Calculated properties

formula & system & theory & work function Φ [eV] \\
\hline
TaSe2 & sheet, two layers, parallel, Se over a deeper Se & r2SCAN+D3(BJ) & 4.8 \\